crystal; symmetry; system; theory; result
Li3Sn2Bi2; C2/m; -; PET-MAD-S 1.6 (machine-learned potential); "shear modulus (Hill average) 5.60 GPa; Young's modulus (Hill average) 14.24 GPa"
InGaAl4N6; Cm; -2.25% uniaxial strain along [010]; PBEsol; "lattice constant a 11.75 Å; lattice constant b 3.114 Å; lattice constant c 7.628 Å; density 4.634 g/cm³; mean distance to the nearest neighbour 1.908 Å; shortest distance from N to its first shell of neighbours 1.862 Å"